Computed values

compound & system & functional & remark & result \\
\hline
an O vacancy near the interface of amorphous HfO2 on amorphous In3GaZn2O8 & 0.1 Å into the amorphous HfO2 from interface 1, at a site bonded to 2 Hf + 1 Zn & HSE06 hybrid DFT & one site in one model & total spin magnetisation in charge state 0 0.00 Bohr magnetons; min. Zn-Hf distance across vacancy (charge state 0) 3.06 Å \\
Hf_Mo in free-standing monolayer 2H-MoS₂ & - & HSE06 hybrid DFT & the spin is unsure; may be a broken-symmetry spin state; such sites, shapes and spins missed their lab check & total spin magnetization for charge state +1 1 Bohr magnetons; total spin magnetization for charge state 0 0.0 Bohr magnetons \\
Ti adatom on free-standing monolayer h-BN & - & HSE06 hybrid DFT & such sites, shapes and spins missed their lab check & total spin magnetization for charge state 0 4 Bohr magnetons; shortest Ti–N bond length, charge state 0 2.48 Å; Bader charge of the Ti atom in charge state 0 0.34 e; total spin magnetization for charge state -1 3 Bohr magnetons; shortest Ti–B bond length, charge state -1 2.56 Å; Bader charge of the Ti atom in charge state -1 -0.09 e \\
H atom in an interstitial position near the boundary between orthorhombic Hf₀.₅Zr₀.₅O₂(100) and amorphous SiO₂ & 0.9 Å inside a-SiO₂ from interface 1, coordinated by 1 O (q = +1) or 1 Si (q = -1) & HSE06 hybrid DFT & one site in one model & total spin magnetisation in charge state +1 0.00 Bohr magnetons; shortest bond distance from the H atom, to a neighbouring O, charge state +1 0.965 Å; net atomic charge on the H atom from IAO population analysis, charge state +1 0.42 e \\
O vacancy near the interface of a-Al₂O₃ on In₂O₃(001) in the bixbyite (Ia-3) structure & z = 1.9 Å into a-Al₂O₃ (z = 0 at interface 1), bonding neighbors: 3 Al & HSE06 hybrid DFT & one site in one model & total spin magnetisation in charge state 0 0.00 Bohr magnetons; shortest Al–Al internuclear distance across the vacancy with defect charge q = 0 2.69 Å \\
an N dangling bond (backed by two Si) near the interface of SiO2 on Si3N4 & 6.0 Å into the amorphous Si3N4 from interface 2 & HSE06 hybrid DFT & one site in one model & total spin magnetisation in charge state +1 0.00 Bohr magnetons; shortest bond distance from the N atom, to a neighboring N, charge state +1 1.532 Å; net atomic charge on the N atom from IAO population analysis, charge state +1 -0.73 e \\
Si_2O≡Si• defect near the interface of the Al-doped HfO₂/SiO₂/Si(001) stack & 0.6 Å deep in Si, interface 1, top SiO₂/Si(001) interface & HSE06 hybrid DFT & one site in one model & total spin magnetisation in charge state +1 0.00 Bohr magnetons; shortest bond distance from the Si atom, to a neighbouring O, charge state +1 1.598 Å; net atomic charge on the Si atom from IAO population analysis, charge state +1 0.86 e \\
near-interface O vacancy in SiO₂/GaN(11̄00) & z = 3.5 Å into a-SiO₂ (z = 0 at interface 2), bonding neighbors: 2 Si & HSE06 hybrid DFT & one site in one model & total spin magnetisation in charge state +2 0.00 Bohr magnetons; shortest Si–Si internuclear distance across the vacancy with defect charge q = +2 5.17 Å \\
V_O with 2 added H near the a-Al₂O₃/a-InGa₃Zn₂O₈ interface & 5.2 Å deep in a-Al₂O₃, measured from interface 1 & HSE06 hybrid DFT & one site in one model & total spin magnetisation in charge state +1 1 Bohr magnetons; Hirshfeld spin population of the most spin-polarized atom, H, charge state +1 0.50 Bohr magnetons \\
interstitial H atom in the vicinity of the a-Al₂O₃/a-InGaZnO₄ interface & host a-InGaZnO₄, depth from interface 1: 4.7 Å, bonded neighbors: 1 O at q = +1, 1 In and 1 Zn at q = -1 & HSE06 hybrid DFT & one site in one model & total spin magnetisation in charge state +1 0.00 Bohr magnetons; shortest bond distance from the H atom, to a neighbouring O, charge state +1 0.988 Å; net atomic charge on the H atom from IAO population analysis, charge state +1 0.37 e \\
an O vacancy with added 2 H near the interface of amorphous SiO2 on amorphous InGaZnO4 (model 2) & 1.2 Å into the amorphous InGaZnO4 from interface 1 & HSE06 hybrid DFT & one site in one model; the passivant doesn't stay bonded at the defect & total spin magnetisation in charge state +2 0.00 Bohr magnetons \\
one Br atom on free-standing monolayer h-BN with a divacancy & atom at the site where it lands & rev-vdW-DF2 on r2SCAN+rVV10 geometries & bonds of the sheet break open & net magnetic moment 1 Bohr magnetons \\